First-principles data

gas-phase dissociative ionization e⁻ + Hf(OMe)4(PH3) → Hf(OMe)3(PH3)⁺ + OCH3 + 2 e⁻ | r2SCAN-D4//ωB97X-D3(BJ) (remark: not checked against measurements) | thermochemical onset at 0 K 9.29 eV
fluorinated β-Ga2O3(010), with 2.9 terminal F and 8.7 bridging F per nm², etch step *GaF3 + HF(g) → *GaF3-F + H (on 1 O) (HF splitting its H-F bond), 1.37 nm² cell | transition-state theory on rev-vdW-DF2//r2SCAN+rVV10 (remark: not checked against measurements; the surface is metastable, as it has a lower form) | log10 of the reaction rate per free site in s⁻¹ from the gas phase at 1 Torr and 600 °C 3.0 | log10 of the forward rate constant (s⁻¹) at 25 °C, starting from the adsorbed reactant -4.1 | log10 of the forward rate constant (s⁻¹) at 250 °C, starting from the adsorbed reactant 3.3 | log10 of the forward rate constant (s⁻¹) at 600 °C, starting from the adsorbed reactant 7.3